Simulation summary

perovskite BaTiO3 with 2 Nb for Ti and 1 Ba vacancy in 8 formula units, lowest arrangement found, stress-free, space group Cm / DD-PBE0 on r2SCAN+rVV10 geometries (remark: not checked against measurements) / computed E_g 3.37 eV
N2 on hydroxylated wz-ZnO(10-10) (3.0 terminal OH, 3.0 bridging OH, 3.0 H2O per nm²), coverage 0.75 per nm², intact / r2SCAN+rVV10 (remark: not checked against measurements) / adsorbate binding energy E_b (more negative = stronger binding) -0.18 eV
polar orthorhombic ZrO2 (space group 29) with a cation-site Ce fraction of 25%, stress-free, one quasi-random Zr24Ce8O64 cell, uniform polarization reversal through the tetragonal structure / r2SCAN+rVV10 (remark: this method missed its lab check; the polar phase is strongly distorted; the path passes a structure below both polar states; real films switch at far lower fields) / ideal coercive field from the steepest point of the switching energy profile, forward 4.4 MV/cm / intrinsic coercive field from max. dE/dP along the path, backward switching 5.4 MV/cm
He–B pair (neutral atoms, isolated), lowest electronic state found, positive if the B end is positive / scalar-relativistic r2SCAN / dipole moment with the atoms 2 Å apart -0.57 D / dipole moment with the atoms 2.2 Å apart -0.35 D / dipole moment with the atoms 2.4 Å apart -0.22 D / dipole moment with the atoms 2.6 Å apart -0.13 D
gas-phase bond fission of CHF2CH2 yielding CHF2CH + H, parent molecule: 2,2-difluoroethyl radical / CCSD(T)//ωB97X-D3(BJ) (remark: not checked against measurements) / bond strength (BDE, 0 K) 4.72 eV
Sb adatom on a freestanding 2H-MoSe2 monolayer / r2SCAN+rVV10 / most stable charge state for E_F at midgap 0.00 e
alpha-cristobalite SiO2 (101) surface, single silanol coverage 4.9 /nm², reaction O-Zr(NMe2)3* + H2O → O-Zr(NMe2)2(OH)* + HNMe2 (co-reactant's ligand exchange; following O-H* + Zr(NMe2)4 → O-Zr(NMe2)3* + HNMe2; the grafted Zr is bonded to one O and one OH of the surface), 1.63 nm² cell / rev-vdW-DF2//r2SCAN+rVV10 (remark: r2SCAN+rVV10 missed its lab check on barriers; a barrierless path may exist; a lower path may exist; other bonds change too; the starting surface has a lower form) / E_a from the start of the path 0.08 eV / ΔE‡ measured from the infinitely separated reactants -0.91 eV / barrier for the back reaction of the adsorbed products 0.46 eV
cyclo[C(CCH)CHCH(O)CHCHCH]* on Mo(111) / r2SCAN+rVV10//rev-vdW-DF2 (remark: the same calculation in rev-vdW-DF2 missed its lab check) / ΔE_form with CH4, H2O and H2 gases as the energy reference 7.42 eV